Task: estimate the ωB97M-V//r2SCAN+rVV10 result for tricarbonyl(trimethylenemethane)ruthenium adsorbed on clean amorphous HfO₂ (supercell area of 1.19 nm²) (remark: not checked against measurements; one patch of a glass that a learned potential made; the adsorbed molecule has a nearly broken bond).
Answer: molecular adsorption energy (negative if bound) -1.16 eV

Task: estimate the r2SCAN+rVV10 result for the reaction O-H* + TiBr4 → O-TiBr3* + HBr at a full inhibitor layer of (dimethylamino)trimethylsilane (bound by SiMe3(NMe2) + H* → SiC3H9* + C2H7N; 2.8 per nm²) on non-crystalline SiO₂ with 4.1 surface OH groups per square nanometer (supercell area of 1.45 nm²) (remark: not checked against measurements; one patch of a glass that a learned potential made; the slab has a lower form).
Answer: energy of the transition state with respect to the separated reactants 1.64 eV, activation barrier relative to the adsorbed state 2.11 eV, increase in TS energy caused by the inhibitor, relative to the uninhibited surface, each at its best site 1.88 eV, ΔEr for forming the adsorbed products from the non-interacting reactants 0.63 eV and ΔE, separated reactants → separated products 0.93 eV

Q: What does transition-state theory on r2SCAN+rVV10 give for the reaction [C8H17S]* + Ru(EtCp)2 → EtCp* + [C8H17S]Ru(EtCp) (Ru(EtCp)2 = bis(ethylcyclopentadienyl)ruthenium) at a full inhibitor layer of 1-octanethiol (bound by OctSH → C8H17S* + ½ H2; 5.7 per nm²) on Ru (0001), bare (1.57 nm² supercell, gas pressure 10 Pa) (remark: not checked against measurements; an inhibitor lifts off the surface, over an unknown barrier; from a constrained structure, not a true saddle; with estimated vibrations)?
A: The Arrhenius activation energy of the reaction from the adsorbed state at 250 °C is 7.76 eV, the log10 of the prefactor of the reaction from the adsorbed state in s⁻¹ at 250 °C is 12.8, the log10 of the forward rate constant from the adsorbed state (s⁻¹) at 250 °C is -61.9 and the decadic logarithm of the reaction probability per incident molecule at 250 °C is -76.9.

Q: What does optB88-vdW//r2SCAN+rVV10 give for the reaction Hf(OiPr)4 → Hf(OiPr)3* + OiPr* (Hf(OiPr)4 = tetraisopropoxohafnium) at a full inhibitor layer of acetic acid (bound by AcOH → C2H3O2* + ½ H2; 6.7 per nm²) on Cu (111), bare (supercell area of 1.48 nm²) (remark: not checked against measurements; a higher saddle may lie on the way; a surface atom is drawn up, over an unknown barrier; from a constrained structure, not a true saddle; the inhibitors move aside, over an unknown barrier)?
A: The energy of the transition state with respect to the separated reactants is 1.26 eV, the activation barrier relative to the adsorbed state is 2.33 eV and the increase in TS energy caused by the inhibitor, relative to the uninhibited surface, each at its best site is 2.37 eV.

Q: What does transition-state theory on rev-vdW-DF2//r2SCAN+rVV10 give for HfCl4 adsorbed on a full inhibitor layer of butanethiol (bound by BuSH → C4H9S* + ½ H2; 5.3 per nm²) on 0.50 ML O/W(110) in the (2×1) phase (3-fold hollow sites) (1.70 nm² supercell, gas pressure 10 Pa) (remark: not checked against measurements; with estimated vibrations)?
A: The log10 θeq of the intact molecule at 250 °C, neglecting reactions is -10.3.

Task: estimate the transition-state theory on optB88-vdW//r2SCAN+rVV10 result for the reaction N-H* + Hf(NMe2)4 → N-Hf(NMe2)3* + HNMe2 (Hf(NMe2)4 = tetrakis(dimethylamido)hafnium) at a full inhibitor layer of phenol (bound by phenol → C6H5O* + H*; 1.7 per nm²) on non-crystalline Si₃N₄ with 4.3 surface NH₂ and 4.3 surface NH per square nanometer (1.16 nm² supercell, gas pressure 10 Pa) (remark: not checked against measurements; its edge-sharing tetrahedra may be unusually reactive; one patch of a glass that a learned potential made; the slab has a lower form; with estimated vibrations).
Answer: Arrhenius activation energy of the reaction from the adsorbed state at 250 °C 0.85 eV, log10 of the forward rate constant from the adsorbed state (s⁻¹) at 250 °C 2.4, log kb (base 10, backward reaction, s⁻¹) at 250 °C 10.8 and decadic logarithm of the reaction probability per incident molecule at 250 °C -4.2

Task: estimate the transition-state theory on HSE06-D3(BJ)//r2SCAN+rVV10 result for the reaction O-H* + SiMe2Cl2 → O-SiMe2Cl* + HCl (SiMe2Cl2 = dichlorodimethylsilane) on non-crystalline Al₂O₃ with 7.2 surface OH groups per square nanometer (1.11 nm² supercell, gas pressure 10 Pa) (remark: r2SCAN+rVV10 missed its lab check on sticking probabilities; a lower path may exist; an adduct forms first, over the path's highest saddle; one patch of a glass that a learned potential made; the slab has a lower form).
Answer: decadic logarithm of the reaction probability per incident molecule at 250 °C -3.1

Q: What does r2SCAN+rVV10 give for the reaction N-H* + HfCp(NMe2)3 → N-Hf(NMe2)3* + CpH (HfCp(NMe2)3 = (cyclopentadienyl)tris(dimethylamido)hafnium) on NH₂- and H-passivated Si(100)-(2×1) with one of each on every dimer and the NH₂ groups lined up on a single side of the row (supercell area of 1.18 nm²) (remark: this method missed its lab check on barriers; a higher saddle may lie on the way; crowded by its periodic images)?
A: The activation barrier relative to the adsorbed state is 1.61 eV and the energy of the transition state with respect to the separated reactants is 0.84 eV.

Q: What does rev-vdW-DF2//r2SCAN+rVV10 give for the reaction Ru(CO)3(tmm·H)* + H2 → RuH(CO)3* + tmm·H2 on TiN(111), with a full layer of O in the places of the next N, and H on one O in three, carrying the product of O-H* + Ru(tmm)(CO)3 → O-Ru(CO)3(tmm·H)* (supercell area of 0.93 nm²) (remark: not checked against measurements; other bonds change too; the precursor's own reaction is doubtful; the reference surface relaxed to a lower form)?
A: The ΔEr for forming the adsorbed products from the non-interacting reactants is -0.52 eV and the desorption energy of the gaseous by-product is 1.48 eV.

Task: estimate the transition-state theory on rev-vdW-DF2//r2SCAN+rVV10 result for the reaction [C4H9S]* + MoO2Cl2 → Cl* + [C4H9S]MoO2Cl at a full inhibitor layer of butanethiol (bound by BuSH → C4H9S* + ½ H2; 7.0 per nm²) on Rh (111), bare (0.99 nm² supercell, gas pressure 10 Pa) (remark: not checked against measurements; a lower path may exist; an inhibitor lifts off the surface, over an unknown barrier; from a constrained structure, not a true saddle; includes a rearrangement of the surface; its electronic state is in doubt; r2SCAN+rVV10's magnetism here may be an artefact; the final products' energy is unknown; with estimated vibrations).
Answer: log10 of the net rate per site in s⁻¹ at 250 °C, for this reaction in the absence of competing ones -46.2, log10 of the net rate per site in s⁻¹ at 400 °C, for this reaction in the absence of competing ones -36.0 and log10 of the net rate per site in s⁻¹ at 550 °C, for this reaction in the absence of competing ones -29.4

Q: What does transition-state theory on r2SCAN+rVV10 give for the reaction C3H4F3S* → C3H4F3* + S* at a full inhibitor layer of CF3C2H4SH (bound by CF3C2H4SH → C3H4SF3* + ½ H2; 5.9 per nm²) on bare Mo(110) (1.54 nm² cell) (remark: this method missed its lab check on layers' densities and losses; the top and products are at different molecules of the layer; with estimated vibrations)?
A: The Arrhenius activation energy of the forward reaction at 250 °C is 0.69 eV, the log10(A/s⁻¹) for the forward reaction at 250 °C is 13.5, the log10 of the forward rate coefficient in s⁻¹ at 250 °C is 6.8 and the log10 of forward reaction events per site per second at 250 °C, disregarding the reverse reaction is 6.8.

Q: What does optB88-vdW//r2SCAN+rVV10 give for the reaction Ru(tmm)(CO)3 → Ru(tmm)(CO)2* + CO* (Ru(tmm)(CO)3 = tricarbonyl(trimethylenemethane)ruthenium) at a full inhibitor layer of butanethiol (bound by BuSH → C4H9S* + H*; 4.4 per nm²), less one molecule per cell, on bare NiSi(010), in the setting Pnma, whose b is the shortest axis (1.13 nm² cell) (remark: not checked against measurements; the reference layer relaxed to a lower form; the slab has a lower form)?
A: The energy of the transition state with respect to the separated reactants is 1.87 eV, the activation barrier relative to the adsorbed state is 2.25 eV, the increase in TS energy caused by the inhibitor, relative to the uninhibited surface, each at its best site is 3.01 eV and the ΔEr for forming the adsorbed products from the non-interacting reactants is 0.54 eV.